DFT results

| crystal | space group | system | theory | result |
|---|---|---|---|---|
| InGa3Te2Se2 | R3m | +1% biaxial strain in the (0001) plane, other dimensions held | rVV10 | lowest optical phonon at the zone centre (negative if imaginary) 18.65 cm⁻¹ |
| TaCu2Ga3 | P4/mmm | - | DFT-PBEsol | lowest optical phonon at the zone centre (negative if imaginary) 44.35 cm⁻¹ |
| ordered Al0.75Ga0.25P0.5As0.5 | Amm2 | uniaxial strain ε = -1.6% along [100] | r2SCAN+D3(BJ) | lowest optical phonon at the zone centre (negative if imaginary) 78.60 cm⁻¹; mean electronic relative permittivity 8.299; long-wavelength refractive index (mean over directions) 2.881 |
| TaAg3Zn2 | P4/mmm | - | DFT-PBEsol | lowest optical phonon at the zone centre (negative if imaginary) 61.18 cm⁻¹; resistivity from phonons at 300 K (in the basal plane) 8.873 μΩ cm; resistivity from phonons at 300 K (along c) 18.76 μΩ cm; electron-phonon coupling constant λ 0.398; electrons' mean free path at 300 K 10.48 nm |
| Hf2AlSi2 | Immm | biaxial ε∥ = +0.8%, (010) plane | DFT (r2SCAN) | lowest optical phonon at the zone centre (negative if imaginary) 93.51 cm⁻¹ |
| ordered GaP0.8Sb0.2 | I-4m2 | lattice parameters set to In5P4Sb values | GFN1-xTB (tight binding) | lowest optical phonon at the zone centre (negative if imaginary) 46.10 cm⁻¹ |
| SrCu4Ag | F-43m | - | DFT-PBEsol | lowest optical phonon at the zone centre (negative if imaginary) 85.43 cm⁻¹; electron-phonon coupling constant λ 0.384; electrons' mean free path at 300 K 9.081 nm |
| ordered Hf0.5Zr1.5In | P-3m1 | - | DFT-PBEsol | lowest optical phonon at the zone centre (negative if imaginary) 63.54 cm⁻¹ |
| Pb6SnSe7 | R-3m | - | PET-MAD-S 1.6 (machine-learned potential) | lowest optical phonon at the zone centre (negative if imaginary) 19.47 cm⁻¹ |
| ZrSnO4 | Cmmm | pressure: 4 GPa | rigid-ion Morse (force field) | lowest optical phonon at the zone centre (negative if imaginary) 143.7 cm⁻¹ |
| Cs2NaCaF6 | Fm-3m | at 6 GPa | hybrid DFT (HSE06) | lowest optical phonon at the zone centre (negative if imaginary) 36.21 cm⁻¹ |
| MgNbRuIr | F-43m | - | DFT (LDA) | lowest optical phonon at the zone centre (negative if imaginary) 187.7 cm⁻¹ |